Simulation summary

Within rev-vdW-DF2, a Ge dopant on an Al site (Ge_Al) in Co3PtAl4 (space group P4/mmm) (1 in 16) (remark: doubtful: it includes the strain energy of another functional's geometry) is found to have an energy of substitution of 1.48 eV.
Within PBEsol, a Bi dopant on a Cd site (Bi_Cd) in chalcopyrite CdSnP2 (space group I-42d) (1 in 8) is found to have an energy of substitution of 2.00 eV.
An Ag dopant on a Pt site (Ag_Pt) in BaTiPt (space group P4/nmm) (1 in 8) was studied in MS0 (remark: doubtful: it includes the strain energy of another functional's geometry), where its energy of substitution equals 2.31 eV.
V substituting for Ti (12-fold site) in Ti6MnP2 (space group P31m) (1 in 18) was studied in r2SCAN+rVV10+SOC (remark: doubtful: it includes the strain energy of another functional's geometry), where its energy of substitution equals -0.01 eV.
A Br dopant on a Te site (Br_Te) (site 5 of 6) in Mg2Cd5STe6 (space group Cm) (1 in 12) was studied in HSE06, where its energy of substitution equals 0.73 eV.
A Sn dopant on a Si site (Sn_Si) in Zr2Ge3SiN8 (space group R3m) (1 in 4) was studied in r2SCAN+D3(BJ) (remark: doubtful: it includes the strain energy of another functional's geometry), where its energy of substitution equals 2.17 eV.
Y substituting for Au in L12 AuCu3 (space group Pm-3m) (1 in 8) was studied in vdW-DF3-opt1 (remark: doubtful: it includes the strain energy of another functional's geometry), where its energy of substitution equals 0.12 eV.
Within HSE06, Tl substituting for In (site 1 of 2) in HfTiNi2Cu2In2 (space group P-4m2) (1 in 8) is found to have an energy of substitution of 0.80 eV.
Within mBEEF, Cu substituting for Ni in NiSnO3 (space group R3c) (1 in 8) (remark: doubtful: it includes the strain energy of another functional's geometry) is found to have an energy of substitution of 1.62 eV.
Within PET-MAD-S 1.6+D3(BJ) (machine-learned potential), a C dopant on a Se site (C_Se) in 2H-WSe2 (1 in 16) is found to have an energy of substitution of 2.87 eV.
Within OFR2, a Zr dopant on a Nb site (Zr_Nb) in Hf2NbSb (space group P4/mmm) (1 in 8) is found to have an energy of substitution of 0.00 eV.
Al substituting for Zn (next to 4 Au, 4 Ir and 6 Zn) in Ir2AuZn3 (space group P4/mmm) (1 in 12) was studied in HSE06, where its energy of substitution equals -1.45 eV.